First-principles data

With PBEsol on HSE06 geometries, we obtain for nickel substituting for yttrium in cubic Y₂O₃ (space group Ia-3, no. 206) (charge -1, spin 1, on the Y site with 6 O at a mean 2.28 Å, about S6 symmetry) a total spin-up minus spin-down population of the Ni atoms of 1.58 electrons, a total spin-up minus spin-down population of the O atoms of 0.40 electrons and a total spin-up minus spin-down population of the Y atoms of 0.03 electrons.
Calculations on a vacant oxygen site near the boundary between amorphous SiO₂ and the (-201) face of β-phase Ga₂O₃ (3.0 Å into the β-Ga2O3 from interface 2, at a site bonded to 4 Ga) with DFT-HSE06 (remark: one site in one model; this method missed its lab check) yield a U_eff = E(q+1) + E(q−1) − 2E(q) at q = 0 of 1.71 eV.
With DFT-r2SCAN, we obtain for Si (space group P6₃/mmc, no. 194) (hexagonal-diamond structure, in tension along [2-1-10], other stresses relaxed) a transverse strain along [0001] at 1% tensile strain of -0.1 %, a transverse strain along [0001] at 2.5% tensile strain of -0.3 %, a transverse strain along [0001] at 5% tensile strain of -0.6 %, a transverse strain along [0001] at 7.5% tensile strain of -0.8 %, a transverse strain along [0001] at 10% tensile strain of -1.2 % and a transverse strain along [0001] at 12.5% tensile strain of -1.6 %.
Calculations on a surface O atom (bonded to 3 Zr, and to Si of the adsorbate; 0.5 Å below the adsorbate-free surface's top heavy atom) beside intact adsorbed SiH2(NHtBu)2 on pristine (-111) facet of m-ZrO₂ (coverage 0.75 per nm²) with r²SCAN ΔSCF on r²SCAN+rVV10 geometries (remark: its lab check passed, but had no case like this) yield an O 1s core-level binding energy (CLBE, from the surface's pre-adsorption vacuum level, aligned to one measured peak) of 535.95 eV, an EB(O 1s) − EB(substrate O 1s) of 0.80 eV, an initial-state O 1s chemical shift referenced to the substrate signal of 0.39 eV and an O 1s XPS shift due to final-state effects, measured from the substrate's own peak of 0.41 eV.
With HSE06-D3(BJ)//r²SCAN+rVV10, we obtain for the reaction BH3(g) → BH2* + H* (dissociative adsorption) at two bonded surface atoms (bare C and bare C) on otherwise H-covered diamond(110) (1.07 nm² cell) (remark: r2SCAN+rVV10 missed its lab check on barriers) an activation barrier from the adsorbed state of 0.03 eV, an ETS − E(separated reactants) of -1.47 eV and a reverse barrier height Eb,rev of 1.83 eV.
With DFT-HSE06, we obtain for Ba on Hf's site next to S on O's site in monoclinic HfO2 (space group P21/c) (charge -1, spin 1/2, on the O site with 3 Hf at a mean 2.08 Å, about C1 symmetry, nucleus: Hf with 7 O at 2.05 to 2.24 Å and 1 S at 2.71 Å, 2.71 Å from the atom with the most spin) (remark: this charge is never the stable one) a spin-up minus spin-down electron count in the atom's Voronoi cell of -0.006 electrons and a d-orbital spin population in the atom's PAW sphere of -0.006 electrons.
With DFT-r2SCAN, we obtain for an O atom (bonded to 4 In at 2.10 to 2.28 Å) in amorphous In-Ga-Zn oxide (In:Ga:Zn = 10:1:1) (defect-free, quenched sample 7) (remark: such values missed their lab check; a learned potential made the glass) a ¹⁷O NMR quadrupolar coupling parameter C_Q of 1.66 MHz and a quadrupolar asymmetry parameter ηQ of 0.09.
Calculations on an O atom (bonded to 2 In and 1 Ga at 1.82 to 2.07 Å) in amorphous In-Ga oxide (In:Ga = 2:1) (defect-free, quenched sample 4) with DFT-r2SCAN (remark: such values missed their lab check; a learned potential made the glass) yield a ¹⁷O NMR quadrupolar coupling parameter C_Q of 5.11 MHz and a quadrupolar asymmetry parameter ηQ of 0.67.
Calculations on CHNH₂* → CNH₂* + H* on Al/Ru-terminated RuAl(110) with rev-vdW-DF2 yield a length of the breaking C-H bond in the transition state of 1.20 angstrom, an imaginary frequency of the transition state (magnitude, rigid slab) of 133 1/cm, a net Bader charge of the adsorbate at the transition state of -0.47 e and a ΔE_ZPE‡ for the forward reaction of -0.08 eV.
Calculations on the elementary step *N₂H₄ → 2 *NH₂ on Mo(110) in the presence of 2.7 preadsorbed N(CH₃)₂ species per nm² (1.12 nm² cell) with harmonic transition-state theory on r²SCAN+rVV10//rev-vdW-DF2 (remark: the same calculation in rev-vdW-DF2 missed its lab check on clean surfaces' barriers; any barrier to entering the layer is left out) yield a log10 of the reactive sticking coefficient at 300 °C, neglecting site blocking by the layer of 0.0.
Calculations on the reaction Ti(CH3)2Cp2* → Ti(CH3)Cp2* + CH3* on Si-terminated C54-TiSi2(111) precovered with 13.2 H per nm² (1.82 nm² cell) with optB88-vdW//rev-vdW-DF2 (remark: the same calculation in rev-vdW-DF2 missed its lab check on clean surfaces' barriers; the layer has a lower arrangement that the search missed; the surface itself rearranges; counts from the reactant's rearranged layer; the top may be too high, as its layer is in a higher form than the reactant's; the search may have missed a lower arrangement of the layer; may include a further rebuilding of the surface; only an estimate, as no saddle converged) yield a transition-state energy relative to that on the clean surface, both referenced to the gas phase of 0.75 eV.
With collision-limit rate theory on r²SCAN-D4//ωB97X-D3(BJ), we obtain for the gas-phase ligand exchange Al(C2H5)Cl2 + Zn(C2H5)2 → Al(C2H5)2Cl + Zn(C2H5)Cl (remark: not checked against measurements; no saddle was found, and the real rate may be far lower) a log10 of an upper limit on the rate constant (cm³ molecule⁻¹ s⁻¹) at 100 °C in the high-pressure limit of -9.9, a log10 of an upper limit on the rate constant (cm³ molecule⁻¹ s⁻¹) at 200 °C in the high-pressure limit of -10.0, a log10 of an upper limit on the rate constant (cm³ molecule⁻¹ s⁻¹) at 300 °C in the high-pressure limit of -10.0 and a log10 of an upper limit on the rate constant (cm³ molecule⁻¹ s⁻¹) at 400 °C in the high-pressure limit of -9.9.
Calculations on C on O's site next to Ga on Al's site in alpha-Al2O3 (space group R-3c) (charge 0, spin 1, about C1 symmetry, nucleus: Al with 5 O at 1.83 to 2.06 Å and 1 C at 2.08 Å, 2.08 Å from the atom with the most spin) with DD-PBE0 on HSE06 geometries (remark: the isotropic part lacks core polarization) yield an isotropic ²⁷Al HFCC of 33.2 MHz and a ²⁷Al dipolar hyperfine coupling b (A∥ = a_iso + 2b) of 6.07 MHz.
Calculations on the reaction O-H* + ZnEt2 → O-ZnEt* + C2H6 (first ligand exchange) on tetragonal α-cristobalite SiO₂(101), 2.4 OSiMe3 nm⁻² plus 2.4 OH nm⁻² (1.63 nm² cell) with transition-state theory on HSE06-D3(BJ)//r²SCAN+rVV10 with a CCSD(T) cluster correction (remark: r2SCAN+rVV10 missed its lab check on barriers) yield a decadic logarithm of the rate of passage over the barrier (s⁻¹ per empty site) starting from gas at 1 Torr and 100 °C of -3.7, a decadic logarithm of the rate of passage over the barrier (s⁻¹ per empty site) starting from gas at 1 Torr and 200 °C of -3.1, a decadic logarithm of the rate of passage over the barrier (s⁻¹ per empty site) starting from gas at 1 Torr and 300 °C of -2.7, a decadic logarithm of the rate of passage over the barrier (s⁻¹ per empty site) starting from gas at 1 Torr and 400 °C of -2.3, a log10(k/s⁻¹) from the adsorbed state at 100 °C of 0.1 and a log10(k/s⁻¹) from the adsorbed state at 200 °C of 2.6.
Calculations on an O vacancy with added NH (charge +5; spin moment 1 μB; 1.3 Å into the amorphous In2O3 from the interface; nearest its centre are O at 0.9 Å, H at 1.4 Å and N at 1.4 Å) in a stack of a-HfO₂/a-In₂O₃ stack with PBEsol on HSE06 geometries (remark: atoms' shifts narrowly missed their lab check; one small model of the interface; includes a wider rearrangement of the stack; atoms move off their sites; the passivant doesn't stay bonded at the defect) yield a defect-induced ΔEB(In 3d) (initial state, one atom 3.6 Å from the defect center, lower of 2 distinct values there) of 0.41 eV, an initial-state In 3d BE shift due to the defect for the atom with the higher of 2 distinct values 3.6 Å from its center of 0.73 eV, an initial-state O 1s XPS shift produced by the defect at a single atomic site 3.8 Å from its center of 0.16 eV, an initial-state O 1s XPS shift produced by the defect at a single atomic site 3.9 Å from its center of 0.05 eV and an initial-state O 1s XPS shift produced by the defect at a single atomic site 4.2 Å from its center of 1.14 eV.
Calculations on the reaction Al(CH3)2* → AlCH3* + CH3* (decomposition of an adsorbed fragment; the group's CH3 moves to a surface Ga atom that is two bonds from its site, and its Al atom bonds to a surface As atom that is bonded to its site) at a threefold atom at the trench's edge and the dimer atom that it bears (Ga-CH3 and As-Al(CH3)2) on β2(2×4) reconstruction of otherwise bare GaAs(001) (2.55 nm² cell) with RPBE//r²SCAN+rVV10 (remark: r2SCAN+rVV10 missed its lab check on barriers; the surface rearranged as it relaxed) yield an E_act of 1.21 eV and a reverse barrier height Eb,rev of 0.65 eV.